r2SCAN meta-GGA gives Sc3ZrFe (Pnma) a NN Sc–Fe separation of 2.58 Å and a NN Zr–Fe separation of 2.96 Å.
r2SCAN meta-GGA gives V5W5Si6 (Cm) a NN Si–Si separation of 2.43 Å, a NN V–Si separation of 2.44 Å, a NN W–W separation of 2.45 Å and a NN W–Si separation of 2.46 Å.
r2SCAN+rVV10 predicts that Cs4OBr2 (I4/mmm) has a NN Cs–O separation of 2.77 Å and a NN Cs–Br separation of 3.71 Å.
r2SCAN meta-GGA predicts that ScZrCoPt (F-43m) has a NN Sc–Co separation of 2.83 Å, a NN Sc–Pt separation of 2.83 Å and a NN Zr–Co separation of 2.83 Å.
r2SCAN+rVV10 gives TiNb3Te6 (P6322) a NN Ti–Te separation of 2.77 Å and a NN Nb–Te separation of 2.79 Å.
r2SCAN+rVV10 predicts that Cs4RbBr5 (I4/mmm) has a NN Rb–Br separation of 3.46 Å and a NN Cs–Br separation of 3.54 Å.
r2SCAN meta-GGA predicts that Co5Pd (Cmmm) has a NN Co–Co separation of 2.45 Å and a NN Co–Pd separation of 2.57 Å.
r2SCAN+U gives BaSr2CoF8 (P2/m) a NN Co–F separation of 2.05 Å, a NN Sr–F separation of 2.42 Å and a NN Ba–F separation of 2.56 Å.
r2SCAN meta-GGA predicts that NaBeAsO4 (I-4) has a NN Be–O separation of 1.63 Å, a NN As–O separation of 1.69 Å and a NN Na–O separation of 2.33 Å.
r2SCAN+rVV10 gives CaLa3Se4 (Cmmm) a NN Ca–Se separation of 2.96 Å and a NN La–Se separation of 3.02 Å.
r2SCAN meta-GGA gives SrMgCu (C2/m) a NN Cu–Cu separation of 2.50 Å, a NN Mg–Cu separation of 2.68 Å and a NN Sr–Cu separation of 3.05 Å.
r2SCAN+rVV10 predicts that NaTlNpBr6 (P-31c) has a NN Np–Br separation of 2.77 Å, a NN Na–Br separation of 2.93 Å and a NN Tl–Br separation of 3.24 Å.
r2SCAN meta-GGA predicts that Tl2HfW3O12 (R-3m) has a NN W–O separation of 1.88 Å, a NN Hf–O separation of 2.07 Å and a NN Tl–O separation of 2.87 Å.
r2SCAN meta-GGA predicts that TiTa3Fe4 (P4/mmm) has a NN Ta–Fe separation of 2.62 Å and a NN Ti–Fe separation of 2.62 Å.
r2SCAN+U predicts that Ba2La3Cu2CmO10 (Amm2) has a NN Cu–O separation of 1.94 Å, a dNN(Cm–O) of 2.31 Å, a NN La–O separation of 2.37 Å and a NN Ba–O separation of 2.92 Å.
r2SCAN meta-GGA predicts that Zr2Co4P3 (P-62m) has a NN Co–P separation of 2.11 Å and a NN Zr–P separation of 2.55 Å.
r2SCAN+rVV10 predicts that KLiOsBr6 (P-31c) has a NN Os–Br separation of 2.49 Å, a NN Li–Br separation of 2.67 Å and a NN K–Br separation of 3.21 Å.
r2SCAN meta-GGA predicts that Pb5(PO4)3Br (P63/m) has a NN P–O separation of 1.53 Å, a NN Pb–O separation of 2.37 Å and a NN Pb–Br separation of 3.20 Å.
r2SCAN meta-GGA predicts that YRh2Ir (R-3m) has a NN Rh–Rh separation of 2.60 Å, a NN Rh–Ir separation of 2.61 Å, a NN Y–Rh separation of 3.01 Å and a NN Y–Ir separation of 3.02 Å.
r2SCAN meta-GGA gives V15MoFe4 (P4/mmm) a NN V–V separation of 2.54 Å, a NN V–Fe separation of 2.55 Å and a NN V–Mo separation of 2.59 Å.
r2SCAN meta-GGA gives Lu3O2F5 (Pnma) a NN Lu–O separation of 2.16 Å and a NN Lu–F separation of 2.17 Å.
r2SCAN meta-GGA gives PbCu2(SeO3)3 (P-1) a NN Se–O separation of 1.69 Å, a NN Cu–O separation of 1.92 Å and a NN Pb–O separation of 2.42 Å.
r2SCAN meta-GGA predicts that Sr2Pt3Cu (R-3m) has a NN Pt–Cu separation of 2.69 Å and a NN Sr–Pt separation of 3.14 Å.
r2SCAN meta-GGA gives Y5Cu4Ag (P4/mmm) a NN Y–Cu separation of 2.99 Å and a NN Y–Ag separation of 3.12 Å.